Simulation summary

Task: estimate the GGA-PBEsol result for the Σ7 (321)[-111] symmetric tilt grain boundary in bcc Mo (pulled along its normal at 0 K with the lateral lattice held, 30-site bicrystal 2.7 Å across at its narrowest with boundaries 13 Å apart) (remark: not checked against measurements).
Answer: change in the ideal tensile strength from the perfect crystal's (that being pulled the same way in its smallest cell) -42.6 %